When a Ta interstitial (Taᵢ) in diamond cubic silicon (Fd-3m, No. 227) (charge +2, spin 3/2, about Td symmetry, nucleus: Ta with 10 Si at 2.49 to 2.79 Å, part of the defect and with the most spin) is calculated with HSE06 (remark: transition-metal guests' couplings missed their lab check; sensitive to the k-mesh; the orbital term is left out, and may be large; the isotropic part lacks core polarization; in a test radical the isotropic part was over 25% off the all-electron value), the dipolar hyperfine coupling constant of ¹⁸¹Ta (T in A∥ = a_iso + 2T) is 0.00 MHz. We ran r²SCAN + a Boltzmann size-effect model on rock-salt TiC (Fm-3m) ((001) top surface, current along [110], single crystal with fully diffuse surfaces) (remark: not checked against measurements; its bulk resistivity comes from a calculation that missed its lab check) and found that its 295 K resistivity of a 5 nm-thick film is 26.2 μΩ·cm, its 295 K resistivity of a 10 nm-thick film is 19.9 μΩ·cm and its 295 K resistivity of a 20 nm-thick film is 16.0 μΩ·cm. We ran r2SCAN on a Zn atom (bonded to 4 O; 2.61 Å from the defect) at interstitial H (charge +1; as a hydroxyl; nearest metals Ga at 2.5 Å, Zn at 2.6 Å, Zn at 2.6 Å, Zn at 2.7 Å and Zn at 2.7 Å) in amorphous In-Ga-Zn-O (In:Ga:Zn = 1:3:2) (remark: such values missed their lab check; a learned potential made the glass) and found that its C_Q(⁶⁷Zn) is -11.7 MHz and its electric field gradient asymmetry parameter is 0.61. When the O atom (of those within 4 Å) whose 1s level changes most at an O vacancy holding one H (charge -1; with two electrons trapped on metals) in gallium zinc oxide (amorphous, 1 Ga per 5 Zn) is calculated with HSE06 on r²SCAN geometries (remark: such values missed their lab check; a learned potential made the glass; some sites may ionize in a larger cell; most sites are probably less stable than at charge +1), the mean magnitude of the ¹⁷O quadrupolar coupling constant C_Q over 6 sites is 2.99 MHz, the minimum absolute nuclear quadrupole coupling constant C_Q of oxygen-17 among 6 sites is 1.09 MHz, the ¹⁷O C_Q magnitude (max of 6 sites) is 4.22 MHz and the 1σ width of the distribution of oxygen-17 quadrupolar coupling (C_Q) magnitudes over 6 sites is 1.33 MHz.